First-principles data

We ran r²SCAN+rVV10 on single V adatom on suspended monolayer 1H (trigonal prismatic) MoS2 with one Mo site occupied by Re (at the site of strongest binding) (remark: a lower state that displaces an atom of the sheet isn't counted) and found that its Hirshfeld spin moment of V is 0.00 μ_B and its total magnetization is 0.0 μ_B.